DFT results

Compound & Space group & Theory & Excess enthalpy over a mechanical mixture of I4̄ NaGaGeS₄ and I4̄ NaGaGeSe₄ [meV atom⁻¹] \\
\hline
NaGaGeSeS₃ & P1 & B3LYP & 1.07 \\